Computed values

formula	space group	case	theory	remark	result
3C-SiC	F-43m	Ti on C's site, charge +2, Ti relaxed off the site, like an interstitial beside a vacancy, no free-carrier scattering, 1e20 defects/cm³	PBEsol (partly with r2SCAN force constants) + T-matrix and Boltzmann transport	the same calculation in r2SCAN missed its lab check on dopants that give free carriers; the defect's scattering is probably a little low; from a small supercell, whose images affect the defect strongly	average inverse phonon lifetime due to defects at 2 THz 0.71 ns⁻¹; average inverse phonon lifetime due to defects at 3 THz 5.0 ns⁻¹; average inverse phonon lifetime due to defects at 4 THz 30 ns⁻¹; average inverse phonon lifetime due to defects at 6 THz 270 ns⁻¹; average inverse phonon lifetime due to defects at 8 THz 220 ns⁻¹; average inverse phonon lifetime due to defects at 12 THz 230 ns⁻¹
rutile GeO2	P42/mnm	Y on Ge's site, charge -1, no free-carrier scattering, 1e20 defects/cm³	PBEsol (partly with r2SCAN force constants) + T-matrix and Boltzmann transport	the same calculation in r2SCAN missed its lab check on dopants that give free carriers; the defect's scattering is probably a little low; rough, as an atom is too loosely held to be harmonic	average inverse phonon lifetime due to defects at 1.5 THz 1.5 ns⁻¹; average inverse phonon lifetime due to defects at 2 THz 3.1 ns⁻¹; average inverse phonon lifetime due to defects at 3 THz 16 ns⁻¹; average inverse phonon lifetime due to defects at 4 THz 87 ns⁻¹; average inverse phonon lifetime due to defects at 6 THz 110 ns⁻¹; average inverse phonon lifetime due to defects at 8 THz 130 ns⁻¹
gallium(III) nitride	-	Sc incorporated on the Ga sublattice, charge q = 0, n$_{def}$ = 1×10²⁰ cm⁻³	r2SCAN + T-matrix and Boltzmann transport	this method missed its lab check	average inverse phonon lifetime due to defects at 1 THz 0.069 ns⁻¹; average inverse phonon lifetime due to defects at 1.5 THz 0.34 ns⁻¹; average inverse phonon lifetime due to defects at 2 THz 1.1 ns⁻¹; average inverse phonon lifetime due to defects at 3 THz 5.3 ns⁻¹; average inverse phonon lifetime due to defects at 4 THz 18 ns⁻¹; average inverse phonon lifetime due to defects at 6 THz 11 ns⁻¹
germanium	-	Cr substitutional, defect charge -1, spin moment 3 μ$_B$, concentration 1·10²⁰ cm⁻³, neglecting scattering by free electrons and holes	r2SCAN + T-matrix and Boltzmann transport	this method missed its lab check on dopants that give free carriers; leaves out scattering by the defect's spin or reorientation	average inverse phonon lifetime due to defects at 0.5 THz 1.3 ns⁻¹; average inverse phonon lifetime due to defects at 1 THz 210 ns⁻¹; average inverse phonon lifetime due to defects at 1.5 THz 74 ns⁻¹; average inverse phonon lifetime due to defects at 2 THz 82 ns⁻¹; average inverse phonon lifetime due to defects at 3 THz 69 ns⁻¹; average inverse phonon lifetime due to defects at 4 THz 11 ns⁻¹
β-Ga2O3	C2/m	Ca on Ga's site, octahedral Ga site, charge -1, no free-carrier scattering, 1e20 defects/cm³	PBEsol (partly with r2SCAN force constants) + T-matrix and Boltzmann transport	the same calculation in r2SCAN missed its lab check on dopants that give free carriers; the defect's scattering is probably a little low	average inverse phonon lifetime due to defects at 1.5 THz 1.6 ns⁻¹; average inverse phonon lifetime due to defects at 2 THz 6.5 ns⁻¹; average inverse phonon lifetime due to defects at 3 THz 47 ns⁻¹; average inverse phonon lifetime due to defects at 4 THz 43 ns⁻¹; average inverse phonon lifetime due to defects at 6 THz 45 ns⁻¹
α-aluminium oxide	R-3c, rhombohedral	Be incorporated on the Al sublattice, charge state -1, off-center Be, free-carrier scattering neglected, defect concentration 1×10²⁰ cm⁻³	HSE06 (partly with r2SCAN force constants) + T-matrix and Boltzmann transport	the same calculation in r2SCAN missed its lab check on dopants that give free carriers; the defect's scattering is probably a little low	average inverse phonon lifetime due to defects at 2 THz 0.25 ns⁻¹; average inverse phonon lifetime due to defects at 3 THz 1.3 ns⁻¹; average inverse phonon lifetime due to defects at 4 THz 4.5 ns⁻¹; average inverse phonon lifetime due to defects at 6 THz 55 ns⁻¹; average inverse phonon lifetime due to defects at 8 THz 64 ns⁻¹; average inverse phonon lifetime due to defects at 12 THz 93 ns⁻¹
indium(III) nitride	-	P incorporated on the In sublattice, [defect] = 1×10²⁰ cm⁻³, q = +2, ignoring scattering from mobile carriers	PBEsol (partly with r2SCAN force constants) + T-matrix and Boltzmann transport	the same calculation in r2SCAN missed its lab check on dopants that give free carriers; the defect's scattering is probably a little low; the host's gap nearly or wholly closes in this functional	average inverse phonon lifetime due to defects at 0.5 THz 0.017 ns⁻¹; average inverse phonon lifetime due to defects at 1 THz 0.29 ns⁻¹; average inverse phonon lifetime due to defects at 1.5 THz 1.8 ns⁻¹; average inverse phonon lifetime due to defects at 2 THz 7.9 ns⁻¹; average inverse phonon lifetime due to defects at 3 THz 56 ns⁻¹; average inverse phonon lifetime due to defects at 4 THz 83 ns⁻¹
zinc blende Ge$_{0.5}$Si$_{0.5}$	F-43m, cubic	N at an interstitial site, ordered structure, -1 charge state, defect concentration 1×10²⁰ cm⁻³, electron-phonon scattering neglected	PBEsol (partly with r2SCAN force constants) + T-matrix and Boltzmann transport	the same calculation in r2SCAN missed its lab check on dopants that give free carriers; from a small supercell, whose images affect the defect strongly; the real, disordered material conducts heat much less well	average inverse phonon lifetime due to defects at 0.5 THz 0.050 ns⁻¹; average inverse phonon lifetime due to defects at 1 THz 1.1 ns⁻¹; average inverse phonon lifetime due to defects at 1.5 THz 16 ns⁻¹; average inverse phonon lifetime due to defects at 2 THz 120 ns⁻¹; average inverse phonon lifetime due to defects at 3 THz 73 ns⁻¹; average inverse phonon lifetime due to defects at 4 THz 61 ns⁻¹
bixbyite In2O3	Ia-3	interstitial B, charge +3, no free-carrier scattering, 1e20 defects/cm³	PBEsol (partly with r2SCAN force constants) + T-matrix and Boltzmann transport	the same calculation in r2SCAN missed its lab check on dopants that give free carriers; the defect's scattering is probably a little low	average inverse phonon lifetime due to defects at 0.5 THz 0.23 ns⁻¹; average inverse phonon lifetime due to defects at 1 THz 4.0 ns⁻¹; average inverse phonon lifetime due to defects at 1.5 THz 24 ns⁻¹; average inverse phonon lifetime due to defects at 2 THz 82 ns⁻¹; average inverse phonon lifetime due to defects at 3 THz 140 ns⁻¹; average inverse phonon lifetime due to defects at 4 THz 130 ns⁻¹
cubic boron arsenide	-	N at an interstitial site, [defect] = 1×10²⁰ cm⁻³, q = -1, ignoring scattering from mobile carriers	HSE06 (partly with r2SCAN force constants) + T-matrix and Boltzmann transport	the same calculation in r2SCAN missed its lab check on dopants that give free carriers; from a small supercell, whose images affect the defect strongly; rough, as an atom is too loosely held to be harmonic; rough, as it relaxed to another structure than r2SCAN's; that move may be an artifact of one k-point; rough, as its distortion may be an artifact of one k-point	average inverse phonon lifetime due to defects at 1.5 THz 0.11 ns⁻¹; average inverse phonon lifetime due to defects at 2 THz 0.70 ns⁻¹; average inverse phonon lifetime due to defects at 3 THz 15 ns⁻¹; average inverse phonon lifetime due to defects at 4 THz 27 ns⁻¹; average inverse phonon lifetime due to defects at 6 THz 46 ns⁻¹; average inverse phonon lifetime due to defects at 8 THz 36 ns⁻¹
aluminum nitride	-	Cl at an interstitial site, [defect] = 1×10²⁰ cm⁻³, q = +1, ignoring scattering from mobile carriers	PBEsol (partly with r2SCAN force constants) + T-matrix and Boltzmann transport	the same calculation in r2SCAN missed its lab check on dopants that give free carriers; the defect's scattering is probably a little low	average inverse phonon lifetime due to defects at 2 THz 1.1 ns⁻¹; average inverse phonon lifetime due to defects at 3 THz 9.9 ns⁻¹; average inverse phonon lifetime due to defects at 4 THz 150 ns⁻¹; average inverse phonon lifetime due to defects at 6 THz 140 ns⁻¹; average inverse phonon lifetime due to defects at 8 THz 150 ns⁻¹; average inverse phonon lifetime due to defects at 12 THz 140 ns⁻¹
indium gallium zinc oxide	R3m, rhombohedral	vanadium incorporated on the Ga sublattice, ordered structure, +2 charge state, defect concentration 1×10²⁰ cm⁻³, electron-phonon scattering neglected	HSE06 (partly with r2SCAN force constants) + T-matrix and Boltzmann transport	the same calculation in r2SCAN missed its lab check on dopants that give free carriers; the defect's scattering is probably a little low; the real, disordered material conducts heat much less well	average inverse phonon lifetime due to defects at 0.5 THz 0.013 ns⁻¹; average inverse phonon lifetime due to defects at 1 THz 0.18 ns⁻¹; average inverse phonon lifetime due to defects at 1.5 THz 0.78 ns⁻¹; average inverse phonon lifetime due to defects at 2 THz 2.5 ns⁻¹; average inverse phonon lifetime due to defects at 3 THz 34 ns⁻¹; average inverse phonon lifetime due to defects at 4 THz 42 ns⁻¹
diamond (carbon)	-	Pt substitutional, [defect] = 1×10²⁰ cm⁻³, q = +2, ignoring scattering from mobile carriers	r2SCAN + T-matrix and Boltzmann transport	this method missed its lab check on dopants that give free carriers	average inverse phonon lifetime due to defects at 4 THz 120 ns⁻¹; average inverse phonon lifetime due to defects at 6 THz 180 ns⁻¹; average inverse phonon lifetime due to defects at 8 THz 52 ns⁻¹; average inverse phonon lifetime due to defects at 12 THz 42 ns⁻¹; average inverse phonon lifetime due to defects at 16 THz 87 ns⁻¹; average inverse phonon lifetime due to defects at 24 THz 110 ns⁻¹
baddeleyite-type hafnium dioxide	-	Mg incorporated on the Hf sublattice, [defect] = 1×10²⁰ cm⁻³, q = -2, ignoring scattering from mobile carriers	PBEsol (partly with r2SCAN force constants) + T-matrix and Boltzmann transport	the same calculation in r2SCAN missed its lab check on dopants that give free carriers; the defect's scattering is probably a little low; the host's anharmonic force constants fit less well than usual	average inverse phonon lifetime due to defects at 1.5 THz 5.6 ns⁻¹; average inverse phonon lifetime due to defects at 2 THz 19 ns⁻¹; average inverse phonon lifetime due to defects at 3 THz 48 ns⁻¹; average inverse phonon lifetime due to defects at 4 THz 65 ns⁻¹; average inverse phonon lifetime due to defects at 6 THz 78 ns⁻¹; average inverse phonon lifetime due to defects at 8 THz 96 ns⁻¹
gallium(III) phosphide	-	In incorporated on the Ga sublattice, charge q = 0, n$_{def}$ = 1×10²⁰ cm⁻³	PBEsol (partly with r2SCAN force constants) + T-matrix and Boltzmann transport	the same calculation in r2SCAN missed its lab check	average inverse phonon lifetime due to defects at 0.5 THz 0.0063 ns⁻¹; average inverse phonon lifetime due to defects at 1 THz 0.15 ns⁻¹; average inverse phonon lifetime due to defects at 1.5 THz 1.8 ns⁻¹; average inverse phonon lifetime due to defects at 2 THz 40 ns⁻¹; average inverse phonon lifetime due to defects at 3 THz 29 ns⁻¹
wurtzite ZnO	P63mc	Ga on Zn's site, charge +1, no free-carrier scattering, 1e20 defects/cm³	PBEsol (partly with r2SCAN force constants) + T-matrix and Boltzmann transport	the same calculation in r2SCAN missed its lab check on dopants that give free carriers; the defect's scattering is probably a little low; the longest shear waves are probably too slow	average inverse phonon lifetime due to defects at 0.5 THz 0.0080 ns⁻¹; average inverse phonon lifetime due to defects at 1 THz 0.12 ns⁻¹